DFT results

## Sr3CaF8 in Pm-3m
PW91 results
remark: doubtful: it includes the strain energy of another functional's geometry
energy of mixing from CaF2 and SrF2 in the Fm-3m structure: 10.37 meV/atom